We ran r²SCAN on the (11-20) surface plane of ordered Hf0.25Zr0.5Ti0.25N (space group P-6m2) (6.2 Å film) and found that its work function φ is 3.8 eV.
When the (0 0 1) surface plane of V (space group Pm-3n) (6.5 Å film) is calculated with HSE, the work function φ is 4.3 eV. In the lab, V (Im-3m) shows a work function of 4.3 eV (bulk).
We ran EV93 on a film with its surfaces parallel to the (110) planes of Rh8Pt (about 11 Å thick ({100} on the underlying cubic axes), with Co for the outermost Rh) and found that its work function φ is 3.8 eV.
We ran HSEsol on the (001) surface of Pd2Au2AgCu2 (space group C2/m) (11.8 Å film) and found that its work function φ is 4.8 eV.
We ran HSE on the (0001) surface of Au6Zn8Ga (space group R-3) (10.7 Å film) and found that its work function φ is 4.2 eV.
We ran r²SCAN+D3(BJ) on an ultrathin sheet of Ca3Cu2O4Br2 (space group I4/mmm) (2 layers) and found that its work function φ is 5.7 eV.
We ran r²SCAN on the (1 1 0) surface plane of Y2AuAg3 (space group P4mm) (5.2 Å film) and found that its work function φ is 3.4 eV.
When the (1 1 0) surface plane of Mg3IrAu2 (space group P4/mmm) (6.6 Å film) is calculated with HSE03, the work function φ is 4.2 eV.
When the (10-10) surface plane of BaPdAg2In4 (space group R-3m) (5.4 Å film) is calculated with r²SCAN, the work function φ is 3.6 eV.
We ran LDA on the (1 1 0) surface plane of pyrite-type GeN2 (space group Pa-3) (9.9 Å film) and found that its work function φ is 5.3 eV.
When the (1 1 0) surface plane of V5Cr4Ni (space group P4/mmm) (8.2 Å film) is calculated with HSE, the work function φ is 4.9 eV.
We ran r²SCAN on the (1 1 0) surface plane of La5Cu4Zn (space group P4/mmm) (7.6 Å film) and found that its work function φ is 2.9 eV.
When a film with its surfaces parallel to the (110) planes of W3GeSi5 (about 9 Å thick, with Pt for the outermost Ge) is calculated with HSE, the work function φ is 4.5 eV.
We ran r²SCAN on the (10-10) surface plane of YSc3Ni4 (space group R-3m) (6.4 Å film) and found that its work function φ is 3.2 eV.
We ran rev-vdW-DF2 on the (1 1 0) surface plane of Mg3RhCu2 (space group P4/mmm) (6.6 Å film) and found that its work function φ is 4.3 eV.
We ran rMS-RPBEl on the (1 1 0) surface plane of TiPdZn2 (space group F-43m) (4.3 Å film) and found that its work function φ is 4.2 eV.